Task: estimate the PBEsol result for FeMn₄RuTi₆ (space group I4/mmm).
Answer: mixing energy relative to Ti₃Mn₂Fe and Ti₃Mn₂Ru in the P4/mmm structure 3.287 meV/atom, VRH Poisson's ratio 0.319, longitudinal sound velocity vl (polycrystalline) 6.479 km/s, speed of sound (shear waves, polycrystal) 3.340 km/s and elastic-constant Debye temperature TD 474.2 K